[rev-vdW-DF2] ZrSSe [P3m1, #156]: mean atomic volume = 23.8 Å³ per atom
[DFT (PBEsol)] Cs2SnGeI4Br2 [Pmmm, #47], 1/1 SL: mean atomic volume = 40.0 Å³ per atom
[PET-OMAD-S (machine-learned potential)] NbTaSi4 [F222, #22]: mean atomic volume = 14.4 Å³ per atom
[DFT (PBEsol)] PbGeC2 [P63mc, #186]: theoretical E_gap = 0.47 eV
[PBE+SOC] RuIr [P4/nmm, #129], 2/2 SL: theoretical E_gap = 0.00 eV
[DFT (PBE)] Ni3N (nickel nitride) [P6322, #182]: mean density of states in a window of roughly ±0.4 eV centred on EF = 0.611 states/eV per atom
[TPSS] cuprite-type silver(I) oxide (remark: doubtful: it includes the strain energy of another functional's geometry): ΔEf = 0.00 eV per atom; vs observed: formation enthalpy -30.6 kJ/mol (298 K)
[HSEsol] MgCl2 (magnesium chloride), isolated sheet, bilayer, parallel stacking, Cl over Cl: theoretical E_gap = 7.22 eV
[HSE06 hybrid DFT] GeBiSbTe4, isolated sheet, two monolayers stacked with a 180° twist, tellurium above germanium (remark: doubtful: the step to a band edge, which was taken from another method's bands, may not hold here): valence band maximum below the vacuum level = 5.42 eV
[MACE-MPA-0 (machine-learned potential)] Al3PAs2 [I-4m2, #119]: mean atomic volume = 22.4 Å³ per atom
[DFT (PBEsol)] Cu2ScGaO4 [P-3m1, #164], 1/1 SL: ρ_calc = 5.412 g/cm^3, average nearest-neighbor distance = 1.881 angstrom, a-axis lattice constant = 3.086 angstrom, c lattice constant = 11.38 angstrom, mean interatomic distance between scandium and its 6 nearest neighbouring atoms = 2.073 angstrom, mean interatomic distance between gallium and its 6 nearest neighbouring atoms = 2.029 angstrom
[r2SCAN+D3(BJ)-ATM] ZrSeTe [C2/m, #12] (remark: doubtful: it includes the strain energy of another functional's geometry): ΔEf = -1.30 eV per atom
[PET-OMAD-S (machine-learned potential)] TaNbTiCN2 [P1, #1], 2/2 SL: bulk elastic modulus = 251 GPa
[DFT (PBEsol)] Al3PAsSb [P3m1, #156]: mean atomic volume = 24.1 Å³ per atom
[PBE+D3(BJ)] TiSSe, sheet, two layers, turned 180°, S over Ti: mean density of states in a window of roughly ±0.2 eV centred on EF = 0.255 states/eV per atom, interlayer binding energy of the bilayer = 0.477 J/m^2
[PBE+D3(BJ)] PtSSe, isolated sheet, two monolayers stacked with a 180° twist, sulfur above platinum (remark: doubtful): valence band maximum below the vacuum level = 4.82 eV
[r2SCAN+rVV10] WSeTe, sheet, two layers, turned 180°, Se over a hollow (remark: doubtful): valence band maximum below the vacuum level = 4.14 eV
[HSE06@PBE] WSTe, isolated sheet, parallel bilayer, S-on-W stacking: theoretical E_gap = 0.65 eV
[DFT (PBEsol)] CoNiGeSi [Pmm2]: mean atomic volume = 11.8 Å³ per atom
[EAM (force field)] Ag2CuAl [P4/mmm]: bulk elastic modulus = 123 GPa
[r2SCAN meta-GGA] CsSnIClBr [Pmmm, #47], 1/1 SL: ΔEf = -1.41 eV per atom
[DFT-LDA] Sc2TaNbO8 [P-1, #2], 2/2 SL: electron effective mass = 2.09 m0
[AM05] PtNiGeSi [Pm, #6] (remark: doubtful: it includes the strain energy of another functional's geometry): ΔEf = -0.55 eV per atom
[DFT-LDA] Pb4C2SnGe [P3m1, #156], 1/1 SL: ΔEf = 0.99 eV per atom